Calculated properties

formula	symmetry	expt.	theory	remark	net magnetic moment [μB/atom]
cubic GaMo4S8	-	-	rev-vdW-DF2	-	0.08
YIG garnet	-	saturation moment per atom 0.251 μB (garnet, 0 K)	DFT (PBEsol)	-	0.25
orthorhombic terbium manganite	-	-	rev-vdW-DF2	in its own antiferromagnetic order; 4f moments left out	0.00
chromium(III) sulfate	R-3	-	optB88-vdW	in its own antiferromagnetic order	0.00
Heusler GeMnRh2	Fm-3m	saturation moment per atom 1.16 μB (L2_1 Heusler)	LAK	-	1.26
barium iron selenide (BaFe2Se3)	Pnma	-	revPBE+D3	in its own antiferromagnetic order	0.00
yttrium cobalt boride (YCo3B2)	P6/mmm	-	vdW-DF-cx	-	0.00
L21 GaNi2V	-	-	BLYP	-	0.00
Cu2MnAl Heusler alloy	Fm-3m	saturation moment per atom 1.02 μB (0 K)	vdW-DF3-opt2	-	0.86
covellite copper(II) sulfide	P63/mmc	-	OFR2	-	0.00
CeN	Fm-3m	-	MS2	-	0.33
B27-titanium monoboride	-	-	HSE06+D3	-	0.00